## Mo(C2H5)I3(ads) → Mo(C2H4)I3(ads) + H(ads) on the Mo(110) surface
harmonic transition-state theory on optB88-vdW//rev-vdW-DF2 results
remark: the same calculation in rev-vdW-DF2 missed its lab check on barriers
log10 of the forward rate constant in s⁻¹ at 200 °C: 5.9
log10 of the forward rate constant in s⁻¹ at 300 °C: 7.0
log10 of the forward rate constant in s⁻¹ at 400 °C: 7.8
lg(k_rev/s⁻¹) at 300 °C, site-normalised, unit coverages: 1.2

## SiH(CH3)2(a) → SiHCH3(a) + CH3(a) on the iridium (111) surface
harmonic transition-state theory on rev-vdW-DF2 results
remark: this method missed its lab check on barriers; the path may rise further; only an estimate, as no saddle converged; a reactant or product has no intact minimum; further bonds break past the saddle
log10 of the forward rate constant in s⁻¹ at 200 °C: 10.9
log10 of the forward rate constant in s⁻¹ at 300 °C: 11.1
log10 of the forward rate constant in s⁻¹ at 400 °C: 11.2

## c-[C(C(C)(CH2))CHCHC(CH2)CHCH]* + O* → c-[C(C(C)(CH))CHCHC(CH2)CHCH]* + OH* on Ru(0001)
harmonic transition-state theory on r2SCAN+rVV10//rev-vdW-DF2 results
remark: the same calculation in rev-vdW-DF2 missed its lab check on barriers
log10 of the forward rate constant in site⁻¹ s⁻¹ at 200 °C and unit coverages: -5.1
log10 of the forward rate constant in site⁻¹ s⁻¹ at 300 °C and unit coverages: -1.8
log10 of the forward rate constant in site⁻¹ s⁻¹ at 400 °C and unit coverages: 0.4
lg(k_rev/s⁻¹) at 300 °C, site-normalised, unit coverages: 4.8

## the reaction Rh(cod)(Cp)* → Rh(cod)* + (Cp)* on Rh(111) precovered with 5.1 H per nm², 1.57 nm² cell, cod: 1,5-cyclooctadiene
harmonic transition-state theory on optB88-vdW//rev-vdW-DF2 results
remark: the same calculation in rev-vdW-DF2 missed its lab check on clean surfaces' barriers; the path may rise further; only an estimate, as no saddle converged; may be too fast, as any rise to the separated fragments isn't counted
log10 of the forward rate constant in s⁻¹ at 200 °C: 8.0
log10 of the forward rate constant in s⁻¹ at 300 °C: 8.8
log10 of the forward rate constant in s⁻¹ at 400 °C: 9.3

## the reaction Al(N(CH3)2)(Me-amd)* → Al(Me-amd)* + N(CH3)2* on Al/Ni-terminated NiAl(110), Me-amd: N,N'-dimethylacetamidinate
harmonic transition-state theory on rev-vdW-DF2 results
remark: this method missed its lab check on barriers
log10 of the forward rate constant in s⁻¹ at 200 °C: 2.5
log10 of the forward rate constant in s⁻¹ at 300 °C: 4.4
log10 of the forward rate constant in s⁻¹ at 400 °C: 5.8
lg(k_rev/s⁻¹) at 300 °C, site-normalised, unit coverages: 11.2

## reaction SiN(CH3)2* + H* → HN(CH3)2* + Si* on Si-terminated C54-TiSi2(111)
harmonic transition-state theory on RPBE//rev-vdW-DF2 results
remark: the saddle is only one stage's, and another may be higher; DFT didn't follow the whole path
log10 of the forward rate constant in site⁻¹ s⁻¹ at 200 °C and unit coverages: 1.5
log10 of the forward rate constant in site⁻¹ s⁻¹ at 300 °C and unit coverages: 3.4
log10 of the forward rate constant in site⁻¹ s⁻¹ at 400 °C and unit coverages: 4.8

## dissociation AlH(Me-amd)* → AlH* + Me-amd* on the Ni(111) surface, Me-amd: N,N'-dimethylacetamidinate
harmonic transition-state theory on r2SCAN+rVV10//rev-vdW-DF2 results
remark: the same calculation in rev-vdW-DF2 missed its lab check on barriers
log10 of the forward rate constant in s⁻¹ at 200 °C: 10.6
log10 of the forward rate constant in s⁻¹ at 300 °C: 11.2
log10 of the forward rate constant in s⁻¹ at 400 °C: 11.7
lg(k_rev/s⁻¹) at 300 °C, site-normalised, unit coverages: 11.3